Calculated properties

r2SCAN+rVV10 predicts that Pd3Ta3Te14 (P2_1/m) has a magnetic moment per atom of 0.00 μ_B/atom.

r²SCAN predicts that Al2BiP (P-4m2) has a magnetic moment per atom of 0.00 μ_B/atom.

r²SCAN predicts that Zn2Ag4La (I4/mmm) has a magnetic moment per atom of 0.00 μ_B/atom.

r²SCAN gives Ir3Ge4 (Pnma) a magnetic moment per atom of 0.00 μ_B/atom.

r²SCAN predicts that Pt8Sb (I4/mmm) has a magnetic moment per atom of 0.00 μ_B/atom.

HSE06 gives Hg3TeS2 (Cc) a magnetic moment per atom of 0.00 μ_B/atom.

HSE06 predicts that Ta3Al5La2Sr6O24 (R-3m) has a magnetic moment per atom of 0.00 μ_B/atom.

r2SCAN0 predicts that TiHg7Rb16F32 (P4/mmm) has a magnetic moment per atom of 0.00 μ_B/atom.

r²SCAN gives Hf8C7 (Fm-3m) a magnetic moment per atom of 0.00 μ_B/atom.

r2SCAN+rVV10 gives GaIn2TlTe4 (I222) a magnetic moment per atom of 0.00 μ_B/atom.

r²SCAN predicts that Cu2K2Te5 (Cmcm) has a magnetic moment per atom of 0.00 μ_B/atom.

r2SCAN+rVV10 gives ordered MgSe0.5S0.5 (P3m1) a magnetic moment per atom of 0.00 μ_B/atom.

r2SCAN+rVV10 predicts that Sn23Ge8RuTe32 (Cm) has a magnetic moment per atom of 0.00 μ_B/atom.

r2SCAN+rVV10 gives NiYbSb (F-43m) (remark: the magnetic order is undecided) a magnetic moment per atom of 0.00 μ_B/atom.

HSE06 predicts that Ta2MgO6 (P4_2/mnm) has a magnetic moment per atom of 0.00 μ_B/atom.

r²SCAN predicts that OsPdSb6 (Pn-3) has a magnetic moment per atom of 0.00 μ_B/atom.

r²SCAN gives Ta16Sc15BiO64 (C2) a magnetic moment per atom of 0.00 μ_B/atom.

r²SCAN predicts that PtCa3N (Pnma) has a magnetic moment per atom of 0.00 μ_B/atom.

PBEsol predicts that CsCl-type FeSi has a magnetic moment per atom of 0.00 μ_B/atom. When FeSi (phase not stated) is measured, the saturation moment per atom is 0.1 μB (5 K, disordered alloy, per Fe atom, magnetisation measurements).

r²SCAN gives ReZr5Ba24O36 (P-3) (remark: the magnetic order is undecided) a magnetic moment per atom of 0.05 μ_B/atom.

r2SCAN+U+rVV10 predicts that MgCuP2O7 (P-1) has a magnetic moment per atom of 0.00 μ_B/atom.

r²SCAN gives MnYbO3 (Pnma) (remark: the magnetic order is undecided) a magnetic moment per atom of 0.60 μ_B/atom.

r²SCAN predicts that CeRuAl (Pnma) has a magnetic moment per atom of 0.00 μ_B/atom.

r2SCAN+rVV10 gives AlTi3C2 MAX phase a magnetic moment per atom of 0.00 μ_B/atom.